DFT results

## BaAg2Ge2 [I4/mmm, no. 139]
MGGAC results
density of states N(E) averaged over approximately EF ± 0.4 eV: 0.356 states/eV per atom

## AlGaTe3 [Pmm2, no. 25], m/n superlattice, m = 2, n = 2
PBE0 results
absorption edge at α = 10 μm⁻¹: 3.682 eV
R(589 nm): 19.73 %
n(589 nm): 2.598
extinction coefficient k at 589 nm: 0.000
n(193 nm): 2.449
extinction coefficient k at 193 nm: 2.140

## Nb5RuSiGe [Pmm2, no. 25], m/n superlattice, m = 1, n = 1
r²SCAN results
V/N: 16.1 Å3/atom

## ZrTiTe2 [P-6m2], 1 + 1 superlattice
r²SCAN results
theoretical VBM–CBM gap: 0.00 eV